Task: estimate the PBEsol result for rhombohedral TiZrPb2O6 (R3m).
Answer: energy of formation -2.45 eV per atom

Q: What does LDA give for trigonal ZnPbTe2 (P3m1) (remark: doubtful: it includes the strain energy of another functional's geometry)?
A: The energy of formation is -0.20 eV per atom.

Q: What does PBE+U give for orthorhombic CrCu4NaF12 (Cmmm)?
A: The energy of formation is -2.20 eV per atom.

Q: What does rev-vdW-DF2 give for trigonal Pb4Hf4C5Ge3 (P3m1)?
A: The energy of formation is 0.63 eV per atom.

Q: What does r2SCAN+D3(BJ) give for MgHgTe2 (Fd-3m) (remark: doubtful: it includes the strain energy of another functional's geometry)?
A: The energy of formation is -0.45 eV per atom.

Task: estimate the revPBE result for orthorhombic MgGe3O4 (Amm2) (remark: doubtful: it includes the strain energy of another functional's geometry).
Answer: energy of formation -1.34 eV per atom

Task: estimate the rVV10 result for tetragonal HfPtPbO4 (I4mm).
Answer: energy of formation -1.58 eV per atom

Q: What does r2SCAN give for rhombohedral SnBi2CoO6 (R3) (remark: doubtful: it includes the strain energy of another functional's geometry)?
A: The energy of formation is -1.42 eV per atom.

Q: What does BLYP give for tetragonal PbTiBa2O6 (P4/mmm)?
A: The energy of formation is -2.51 eV per atom.

Q: What does PET-OMat-S (machine-learned potential) give for hexagonal Ti4SiN3 (P6_3/mmc)?
A: The energy of formation is -1.52 eV per atom.

Task: estimate the PBE result for α-Ga2O3 (R-3c).
Answer: energy of formation -1.81 eV per atom
Experiment gives Ga2O3 (β, C2/m) a formation enthalpy of -260.3 kcal/mol (298 K).

Task: estimate the rev-vdW-DF2 result for tetragonal GeSnS2 (P4mm).
Answer: energy of formation -0.32 eV per atom

Q: What does r2SCAN give for AsZrN2Cl (I-4m2)?
A: The energy of formation is -0.37 eV per atom.

Task: estimate the PBE result for trigonal NbVN (P3m1) (remark: doubtful: it includes the strain energy of another functional's geometry).
Answer: energy of formation -0.83 eV per atom

Q: What does PBE give for monoclinic AlGa3P2As2 (Cm)?
A: The energy of formation is -0.42 eV per atom.

Q: What does LDA give for rhombohedral NiBr2 (R-3m)?
A: The energy of formation is -0.63 eV per atom.
As measured, it has a formation enthalpy of -52 kcal/mol (298 K).

Q: What does PBEsol give for monoclinic SnTiBa4O8 (C2/m) (remark: doubtful: it includes the strain energy of another functional's geometry)?
A: The energy of formation is -2.74 eV per atom.

Task: estimate the rev-vdW-DF2 result for rhombohedral NbZr7C4 (R3m) (remark: doubtful: it includes the strain energy of another functional's geometry).
Answer: energy of formation -0.69 eV per atom

Task: estimate the PBEsol result for rhombohedral ScTlSSe (R3m).
Answer: energy of formation -1.33 eV per atom

Q: What does r2SCAN give for hexagonal GaRbTe2 (P6_3/mmc)?
A: The energy of formation is -0.58 eV per atom.

Q: What does LDA give for trigonal CuGe2SnTe5 (P3m1) (remark: doubtful: it includes the strain energy of another functional's geometry)?
A: The energy of formation is -0.05 eV per atom.

Task: estimate the MACE-MPA-0+D3(BJ) (machine-learned potential) result for CuBiOCl2 (Cmcm).
Answer: energy of formation -0.91 eV per atom

Task: estimate the PBEsol result for Ta2NbSi6 (C222).
Answer: energy of formation -0.61 eV per atom

Task: estimate the r2SCAN result for CuCr2O3 (C2/m) (remark: doubtful: it includes the strain energy of another functional's geometry).
Answer: energy of formation -1.56 eV per atom

Q: What does revTPSS give for hexagonal NiTe2 (P6_3/mmc) (remark: doubtful: it includes the strain energy of another functional's geometry)?
A: The energy of formation is -0.12 eV per atom.
When NiTe2 (P-3m1) is measured, the formation enthalpy is -21 kcal/mol (298 K).

Q: What does AM05 give for cubic PtYSb (F-43m)?
A: The energy of formation is -1.21 eV per atom.

Q: What does PBEsol give for cubic InNi2Ge (Fm-3m)?
A: The energy of formation is -0.10 eV per atom.

Task: estimate the SevenNet-0+D3(BJ) (machine-learned potential) result for monoclinic SnSiO4 (P2).
Answer: energy of formation -2.12 eV per atom

Task: estimate the MACE-MPA-0 (machine-learned potential) result for tetragonal Ru2PbSrO6 (I-42m).
Answer: energy of formation -1.49 eV per atom

Task: estimate the MACE-MPA-0 (machine-learned potential) result for HfZr2TiO8 (I-4).
Answer: energy of formation -3.47 eV per atom

Q: What does SevenNet-l3i5 (machine-learned potential) give for GaAl3P2As2 (Pmm2)?
A: The energy of formation is -0.53 eV per atom.

Q: What does optB88-vdW give for rhombohedral SnSSe (R3m)?
A: The energy of formation is -0.14 eV per atom.